First-principles data

Compound & Symmetry & Case & Functional & Result \\
\hline
LaSn$_2$ & Cmce, No. 64 & - & GGA-PBEsol & volume 28.4 Å³/atom \\
SnWSe4 & P2/m & at 3 GPa & optB88-vdW & volume 23.6 Å³/atom \\
MnZn$_3$P$_2$O$_9$ & C2/m, No. 12 & - & PBE+U & lattice constant a 10.24 Å; lattice constant b 8.304 Å; lattice constant c 9.802 Å; β of the conventional cell 121.4 ° \\
InGaSeTe & P$\bar{6}$m2, No. 187 & +0.5% equibiaxial strain in (0001) & PBE+D3(BJ) & strain normal to the (0001) plane -0.321 % \\